{"compound": "ThPdBa2O6", "space_group": "Fm-3m", "method": "r²SCAN", "electron density-of-states effective mass [mₑ]": 4.5, "electron effective density of states (Nc) at room temperature [cm⁻³]": 2.4e+20, "energy of the next conduction band above the lowest one [eV]": 0.00, "effective mass of holes [mₑ]": 3.0, "density-of-states mass md* for holes [mₑ]": 11, "effective DOS Nv (T = 300 K) [cm⁻³]": 9.4e+20}
{"compound": "UTh4O10", "space_group": "R-3m", "method": "r2SCAN+U", "electron density-of-states effective mass [mₑ]": 7.4, "electron effective density of states (Nc) at room temperature [cm⁻³]": 5e+20, "ΔE to next CB (same spin) [eV]": 0.45, "energy of the opposite-spin conduction band minimum above the CBM [eV]": 0.81, "effective mass of holes [mₑ]": 6.7, "density-of-states mass md* for holes [mₑ]": 6.5}
{"compound": "CuCe2LiO2Te2", "space_group": "P-4m2", "method": "r²SCAN", "electron density-of-states effective mass [mₑ]": 4.4, "electron effective density of states (Nc) at room temperature [cm⁻³]": 2.3e+20, "ΔE to next CB (same spin) [eV]": 0.09, "density-of-states mass md* for holes [mₑ]": 31, "effective DOS Nv (T = 300 K) [cm⁻³]": 4.3e+21, "E(VB) − E(VB−1) in the spin channel of the valence-band maximum [eV]": 0.00}
{"compound": "C4H12N14O2", "space_group": "P21/c", "method": "r2SCAN+rVV10", "electron density-of-states effective mass [mₑ]": 12, "electron effective density of states (Nc) at room temperature [cm⁻³]": 9.9e+20, "energy of the next conduction band above the lowest one [eV]": 0.00, "effective mass of holes [mₑ]": 27, "density-of-states mass md* for holes [mₑ]": 15, "effective DOS Nv (T = 300 K) [cm⁻³]": 1.5e+21}
{"compound": "PbTiSiO5", "space_group": "C2/c", "method": "r²SCAN", "electron density-of-states effective mass [mₑ]": 6.2, "electron effective density of states (Nc) at room temperature [cm⁻³]": 3.9e+20, "energy of the next conduction band above the lowest one [eV]": 0.02, "effective mass of holes [mₑ]": 1.0, "density-of-states mass md* for holes [mₑ]": 1.1, "effective DOS Nv (T = 300 K) [cm⁻³]": 2.8e+19}
{"compound": "Rb5LiO2Te", "space_group": "P4/mmm", "method": "r2SCAN+rVV10", "electron density-of-states effective mass [mₑ]": 0.42, "electron effective density of states (Nc) at room temperature [cm⁻³]": 6.9e+18, "energy of the next conduction band above the lowest one [eV]": 1.93, "effective mass of holes [mₑ]": 2.6, "density-of-states mass md* for holes [mₑ]": 8.3, "effective DOS Nv (T = 300 K) [cm⁻³]": 6e+20}
{"compound": "IrBr2Cl6", "space_group": "C2/c", "method": "r2SCAN+rVV10", "electron density-of-states effective mass [mₑ]": 12, "electron effective density of states (Nc) at room temperature [cm⁻³]": 1e+21, "ΔE to next CB (same spin) [eV]": 0.05, "effective mass of holes [mₑ]": 2.1, "density-of-states mass md* for holes [mₑ]": 5.1, "effective DOS Nv (T = 300 K) [cm⁻³]": 2.9e+20}
{"compound": "CoAgTeO6", "space_group": "Cc", "method": "r2SCAN+U", "electron density-of-states effective mass [mₑ]": 3.6, "electron effective density of states (Nc) at room temperature [cm⁻³]": 1.7e+20, "ΔE to next CB (same spin) [eV]": 0.68, "effective mass of holes [mₑ]": 1.9, "density-of-states mass md* for holes [mₑ]": 4.4, "effective DOS Nv (T = 300 K) [cm⁻³]": 2.3e+20}
{"compound": "KBeScS3", "space_group": "Cmcm", "method": "r²SCAN", "electron density-of-states effective mass [mₑ]": 1.1, "electron effective density of states (Nc) at room temperature [cm⁻³]": 3.1e+19, "energy of the next conduction band above the lowest one [eV]": 0.19, "effective mass of holes [mₑ]": 0.71, "density-of-states mass md* for holes [mₑ]": 1.4, "effective DOS Nv (T = 300 K) [cm⁻³]": 4.2e+19}
{"compound": "HgSmRbTe3", "space_group": "Cmcm", "method": "r2SCAN+rVV10", "electron density-of-states effective mass [mₑ]": 0.27, "electron effective density of states (Nc) at room temperature [cm⁻³]": 3.5e+18, "energy of the next conduction band above the lowest one [eV]": 0.54, "effective mass of holes [mₑ]": 0.42, "density-of-states mass md* for holes [mₑ]": 0.64, "effective DOS Nv (T = 300 K) [cm⁻³]": 1.3e+19}
{"compound": "Bi2PbPo2S2", "space_group": "R-3m", "method": "r2SCAN+rVV10", "electron density-of-states effective mass [mₑ]": 0.082, "electron effective density of states (Nc) at room temperature [cm⁻³]": 5.9e+17, "energy of the next conduction band above the lowest one [eV]": 1.00, "effective mass of holes [mₑ]": 0.17, "density-of-states mass md* for holes [mₑ]": 0.15, "effective DOS Nv (T = 300 K) [cm⁻³]": 1.5e+18}
{"compound": "Fr2PaCl6", "space_group": "P-3m1", "method": "r2SCAN+rVV10", "electron density-of-states effective mass [mₑ]": 11, "electron effective density of states (Nc) at room temperature [cm⁻³]": 9.6e+20, "ΔE to next CB (same spin) [eV]": 0.00, "energy of the opposite-spin conduction band minimum above the CBM [eV]": 0.40, "density-of-states mass md* for holes [mₑ]": 19, "effective DOS Nv (T = 300 K) [cm⁻³]": 2.1e+21}
{"compound": "MnSrF6", "space_group": "P-31c", "method": "r2SCAN+U", "electron density-of-states effective mass [mₑ]": 25, "electron effective density of states (Nc) at room temperature [cm⁻³]": 3.2e+21, "ΔE to next CB (same spin) [eV]": 0.00, "effective mass of holes [mₑ]": 14, "density-of-states mass md* for holes [mₑ]": 19, "effective DOS Nv (T = 300 K) [cm⁻³]": 2e+21}
{"compound": "KGeH3", "space_group": "Pnma", "method": "r²SCAN", "electron density-of-states effective mass [mₑ]": 1.1, "electron effective density of states (Nc) at room temperature [cm⁻³]": 2.8e+19, "energy of the next conduction band above the lowest one [eV]": 0.02, "effective mass of holes [mₑ]": 2.1, "density-of-states mass md* for holes [mₑ]": 4.2, "effective DOS Nv (T = 300 K) [cm⁻³]": 2.2e+20}
{"compound": "P4O6", "space_group": "P21/m", "method": "r2SCAN+rVV10", "electron density-of-states effective mass [mₑ]": 2.7, "electron effective density of states (Nc) at room temperature [cm⁻³]": 1.1e+20, "energy of the next conduction band above the lowest one [eV]": 0.10, "effective mass of holes [mₑ]": 5.1, "density-of-states mass md* for holes [mₑ]": 9.5, "effective DOS Nv (T = 300 K) [cm⁻³]": 7.4e+20}
{"compound": "Al3YCaO7", "space_group": "P21", "method": "r²SCAN", "electron density-of-states effective mass [mₑ]": 0.50, "electron effective density of states (Nc) at room temperature [cm⁻³]": 9e+18, "energy of the next conduction band above the lowest one [eV]": 0.94, "effective mass of holes [mₑ]": 9.2, "density-of-states mass md* for holes [mₑ]": 11, "effective DOS Nv (T = 300 K) [cm⁻³]": 9.6e+20}
{"compound": "BaAs3F15", "space_group": "P212121", "method": "r²SCAN", "electron density-of-states effective mass [mₑ]": 3.7, "electron effective density of states (Nc) at room temperature [cm⁻³]": 1.7e+20, "energy of the next conduction band above the lowest one [eV]": 0.00, "effective mass of holes [mₑ]": 12, "density-of-states mass md* for holes [mₑ]": 11, "effective DOS Nv (T = 300 K) [cm⁻³]": 8.8e+20}
{"compound": "β-BaB4O7", "method": "r²SCAN", "electron density-of-states effective mass [mₑ]": 2.5, "electron effective density of states (Nc) at room temperature [cm⁻³]": 1e+20, "energy of the next conduction band above the lowest one [eV]": 0.01, "effective mass of holes [mₑ]": 4.4, "density-of-states mass md* for holes [mₑ]": 9.7, "effective DOS Nv (T = 300 K) [cm⁻³]": 7.6e+20}
{"compound": "PuK3Sb2Se6", "space_group": "C2/m", "method": "r2SCAN+rVV10", "electron density-of-states effective mass [mₑ]": 19, "electron effective density of states (Nc) at room temperature [cm⁻³]": 2.1e+21, "ΔE to next CB (same spin) [eV]": 0.00, "density-of-states mass md* for holes [mₑ]": 21, "effective DOS Nv (T = 300 K) [cm⁻³]": 2.4e+21, "E(VB) − E(VB−1) in the spin channel of the valence-band maximum [eV]": 0.12}
{"compound": "BiSm3K4S8", "space_group": "R-3m", "method": "r2SCAN+rVV10", "electron density-of-states effective mass [mₑ]": 1.1, "electron effective density of states (Nc) at room temperature [cm⁻³]": 2.9e+19, "energy of the next conduction band above the lowest one [eV]": 0.00, "effective mass of holes [mₑ]": 1.9, "density-of-states mass md* for holes [mₑ]": 7.5, "effective DOS Nv (T = 300 K) [cm⁻³]": 5.1e+20}
{"compound": "C30H38N4O6S2", "space_group": "P-1", "method": "r2SCAN+rVV10", "electron density-of-states effective mass [mₑ]": 8.5, "electron effective density of states (Nc) at room temperature [cm⁻³]": 6.2e+20, "energy of the next conduction band above the lowest one [eV]": 0.01, "effective mass of holes [mₑ]": 28, "density-of-states mass md* for holes [mₑ]": 15, "effective DOS Nv (T = 300 K) [cm⁻³]": 1.4e+21}
{"compound": "IrSn3S", "space_group": "C2/c", "method": "r²SCAN", "electron density-of-states effective mass [mₑ]": 0.39, "electron effective density of states (Nc) at room temperature [cm⁻³]": 6.1e+18, "energy of the next conduction band above the lowest one [eV]": 0.28, "effective mass of holes [mₑ]": 0.095, "density-of-states mass md* for holes [mₑ]": 0.096, "effective DOS Nv (T = 300 K) [cm⁻³]": 7.5e+17}
{"compound": "SnAgNaBr4", "space_group": "Imma", "method": "r2SCAN+rVV10", "electron density-of-states effective mass [mₑ]": 1.1, "electron effective density of states (Nc) at room temperature [cm⁻³]": 3e+19, "energy of the next conduction band above the lowest one [eV]": 0.13, "effective mass of holes [mₑ]": 2.1, "density-of-states mass md* for holes [mₑ]": 5.2, "effective DOS Nv (T = 300 K) [cm⁻³]": 2.9e+20}
{"compound": "CsTl2WCl8", "space_group": "P2/m", "method": "r2SCAN+U+rVV10", "electron density-of-states effective mass [mₑ]": 3.8, "electron effective density of states (Nc) at room temperature [cm⁻³]": 1.9e+20, "ΔE to next CB (same spin) [eV]": 0.19, "effective mass of holes [mₑ]": 1.1, "density-of-states mass md* for holes [mₑ]": 2.3, "effective DOS Nv (T = 300 K) [cm⁻³]": 9e+19}
{"compound": "MnTh2Se5", "space_group": "C2/c", "method": "r2SCAN+rVV10", "electron density-of-states effective mass [mₑ]": 3.7, "electron effective density of states (Nc) at room temperature [cm⁻³]": 1.8e+20, "ΔE to next CB (same spin) [eV]": 0.14, "effective mass of holes [mₑ]": 0.75, "density-of-states mass md* for holes [mₑ]": 1.1, "effective DOS Nv (T = 300 K) [cm⁻³]": 2.7e+19}
{"compound": "ZrAgKTe3", "space_group": "P21/m", "method": "r2SCAN+rVV10", "electron density-of-states effective mass [mₑ]": 0.82, "electron effective density of states (Nc) at room temperature [cm⁻³]": 1.9e+19, "energy of the next conduction band above the lowest one [eV]": 0.13, "effective mass of holes [mₑ]": 0.44, "density-of-states mass md* for holes [mₑ]": 0.81, "effective DOS Nv (T = 300 K) [cm⁻³]": 1.8e+19}
{"compound": "BiTaP4O14", "space_group": "P21/c", "method": "r²SCAN", "electron density-of-states effective mass [mₑ]": 2.3, "electron effective density of states (Nc) at room temperature [cm⁻³]": 8.9e+19, "energy of the next conduction band above the lowest one [eV]": 0.33, "effective mass of holes [mₑ]": 4.6, "density-of-states mass md* for holes [mₑ]": 6.2, "effective DOS Nv (T = 300 K) [cm⁻³]": 3.8e+20}
{"compound": "AuNa6Br8", "space_group": "I4/mmm", "method": "r2SCAN+rVV10", "electron density-of-states effective mass [mₑ]": 16, "electron effective density of states (Nc) at room temperature [cm⁻³]": 1.6e+21, "ΔE to next CB (same spin) [eV]": 2.22, "effective mass of holes [mₑ]": 11, "density-of-states mass md* for holes [mₑ]": 6.7, "effective DOS Nv (T = 300 K) [cm⁻³]": 4.3e+20}
{"compound": "ZrBr4", "space_group": "C2/c", "method": "r2SCAN+rVV10", "electron density-of-states effective mass [mₑ]": 4.0, "electron effective density of states (Nc) at room temperature [cm⁻³]": 2e+20, "energy of the next conduction band above the lowest one [eV]": 0.00, "effective mass of holes [mₑ]": 1.7, "density-of-states mass md* for holes [mₑ]": 2.0, "effective DOS Nv (T = 300 K) [cm⁻³]": 7.2e+19}
{"compound": "Zn2BO3Cl", "space_group": "R-3c", "method": "r²SCAN", "electron density-of-states effective mass [mₑ]": 0.49, "electron effective density of states (Nc) at room temperature [cm⁻³]": 8.6e+18, "energy of the next conduction band above the lowest one [eV]": 1.35, "effective mass of holes [mₑ]": 2.3, "density-of-states mass md* for holes [mₑ]": 7.9, "effective DOS Nv (T = 300 K) [cm⁻³]": 5.6e+20}
{"compound": "AgPO2F2", "space_group": "C2/c", "method": "r²SCAN", "electron density-of-states effective mass [mₑ]": 0.94, "electron effective density of states (Nc) at room temperature [cm⁻³]": 2.3e+19, "energy of the next conduction band above the lowest one [eV]": 0.90, "effective mass of holes [mₑ]": 5.0, "density-of-states mass md* for holes [mₑ]": 7.7, "effective DOS Nv (T = 300 K) [cm⁻³]": 5.3e+20}
{"compound": "CuSeO4·5H2O", "space_group": "P-1", "method": "r2SCAN+rVV10", "electron density-of-states effective mass [mₑ]": 13, "electron effective density of states (Nc) at room temperature [cm⁻³]": 1.2e+21, "ΔE to next CB (same spin) [eV]": 0.00, "energy of the opposite-spin conduction band minimum above the CBM [eV]": 1.74, "density-of-states mass md* for holes [mₑ]": 15, "effective DOS Nv (T = 300 K) [cm⁻³]": 1.4e+21}